First-principles data

With r2SCAN+U linear response, we obtain for hexagonal FeInO$_{3}$ (transition: Néel) a Weiss constant θ from linear-response J$_{ij}$ of -944 K.